First-principles data

With HISS, we obtain for a (101)-oriented surface of Ga$_6$Y (space group P4/nbm, no. 125) (9.2 Å slab) (remark: doubtful: it includes the strain energy of another functional's geometry) a surface formation energy of 1.1 J/m^2.
Calculations on a (001)-oriented surface of SnCu$_2$In$_2$ (space group C2/c, no. 15) (5.7 Å slab) with HSEsol (remark: doubtful: it includes the strain energy of another functional's geometry) yield a surface formation energy of 0.7 J/m^2.
With r2SCAN, we obtain for a (0001)-oriented surface of FeMn$_3$ (space group P6$_3$/mmc, no. 194) (11.7 Å slab) a surface formation energy of 2.9 J/m^2.
Calculations on a (110)-oriented surface of ZrHf$_4$C$_5$ (space group I4/m, no. 87) (5.2 Å slab) with HSEsol (remark: doubtful: it includes the strain energy of another functional's geometry) yield a surface formation energy of 3.2 J/m^2.
Calculations on a (010)-oriented surface of MgCN$_2$ (magnesium carbodiimide) (space group Pnma, no. 62) (4.9 Å slab) with HSE06 yield a surface formation energy of 0.8 J/m^2.
With PBEsol, we obtain for a (010)-oriented surface of MoWLa$_2$C$_3$ (space group Cm, no. 8) (3.4 Å slab) a surface formation energy of 1.7 J/m^2.
Calculations on the (111) surface of L12 Pt3In (space group Pm-3m) (11.5 Å film) with r2SCAN+D3(BJ)+SOC yield a surface formation energy of 1.9 J/m^2.
Calculations on the (110) surface of CaY8 (space group I4/mmm) (22.6 Å film) with LDA (remark: doubtful: it includes the strain energy of another functional's geometry) yield a surface formation energy of 1.2 J/m^2.
Calculations on a (001)-oriented surface of NpAs (neptunium monoarsenide) (space group Fm$\bar{3}$m, no. 225) (14.3 Å slab) with r2SCAN (remark: doubtful: the cell isn't fully relaxed) yield a surface formation energy of 0.5 J/m^2.
Calculations on a (110)-oriented surface of Ni$_3$RuY$_4$ (space group P4/mmm, no. 123) (9.5 Å slab) with r2SCAN yield a surface formation energy of 1.3 J/m^2.
With PBEsol, we obtain for a (001)-oriented surface of Mo$_{11}$V (space group Immm, no. 71) (13.2 Å slab) a surface formation energy of 3.1 J/m^2.
With PBEsol, we obtain for a (0001)-oriented surface of C40 titanium disilicide (8.7 Å slab) a surface formation energy of 2.0 J/m^2.